m-hafnium oxide, B(i), M_tot = 0 μ_B at q = +3, M_tot = 1 μ_B at q = +2, metastable state at q = +3 by r²SCAN (remark: one charge is never the lowest (negative U)) => generalized coordinate change ΔQ, charge states +3/+2 3.20 amu^½ Å, largest atomic displacement between the +3 and +2 charge states 0.44 Å